DFT results

crystal	system	functional	remark	result
bare W(110)	reaction Hf(NMe2)4 → Hf(NMe2)3* + NMe2* (Hf(NMe2)4 = tetrakis(dimethylamido)hafnium) at a full inhibitor layer of benzaldehyde (bound by benzaldehyde → C7H5O* + ½ H2; 2.0 per nm²), 1.48 nm² cell	rev-vdW-DF2//r2SCAN+rVV10	not checked against measurements; from a constrained structure, not a true saddle; the inhibitors move aside, over an unknown barrier	TS energy relative to separated reactants 0.32 eV; energy barrier with respect to the adsorbed state 1.00 eV; change in transition-state energy due to the inhibitor (inhibited − uninhibited, most favorable site on each) 3.32 eV
organosilica glass (SiCOH) with Si:CH3 = 3:2 (model composition Si₂₇C₁₈O₄₅H₅₄)	reaction Si-CH3 + HBr → Si-Br + CH4 of one molecule with one Si-CH3 bond, one typical bond, r = 1.83 Å, θ(Si–C–X) = 109°/110°/113°, nearest neighbors of attacked Si: 3 O and 1 C, of leaving C: 3 H and 1 Si	rev-vdW-DF2 on r2SCAN+rVV10 geometries	barely checked against measurements; the glass is a bond-switching model; other bonds change too; probably about 0.2 eV too low, to judge by coupled cluster on molecules	transition-state energy relative to the gas-phase molecule and pristine glass 1.57 eV; E_a (from the molecule's lowest state next to the bond) 1.97 eV